First-principles data

[PET-OMat-S (machine-learned potential)] AlTlPAs (No. 25): incompressibility = 57 GPa
[HSE06+D3(BJ)] TaLa2SbO8 (No. 8), ε_biax = +2% in the (010) plane, all other strains zero: theoretical E_gap = 4.66 eV
[PBE] rock-salt ZrN (Fm-3m), +1.5% biaxial strain in the (001) plane: volumetric mass density = 7.033 g/cm^3, average nearest-neighbor distance = 2.283 Å, shortest Zr nearest-neighbour distance = 2.283 Å, d_max from Zr to its first coordination shell = 2.333 Å, perpendicular strain ε⊥ along the (001) normal = -0.647 %; vs measured: unstrained ZrN (NaCl type, Fm-3m): density 7.349 g/cm³ (X-ray density)
[PBE+U] Ni3Sr2O5 (No. 71): highest spin moment of any atom = 1.740 Bohr magnetons
[PET-OMat-S (machine-learned potential)] NiCo3RuSi10 (No. 8), -1% uniaxial deformation along [010]: V/N = 13.3 A^3/atom
[vdW-DF-cx] SnGeSeTe (No. 160), +2% uniaxial deformation along [0001]: theoretical E_gap = 0.31 eV
[PBE+U] Ba3Ir2NiO9 (P63/mmc): V/N = 13.9 A^3/atom
[MACE-MPA-0 (machine-learned potential)] WZrS2 (No. 25): V/N = 15.9 A^3/atom
[PBEsol] B20 cobalt monogermanide: V/N = 11.9 A^3/atom
[PBEsol] TaWMoAs3 (P3m1): formation energy = -0.25 eV per atom
[B3LYP] cadmium(II) telluride: theoretical E_gap = 1.90 eV; vs measured: band gap 1.4 eV (p-type electrode)
[PBE+D3(BJ)] HfTeSe (No. 156), in the PdTeSe lattice: average nearest-neighbor distance = 2.628 Å, average of the 6 shortest interatomic distances from the Hf site = 2.662 Å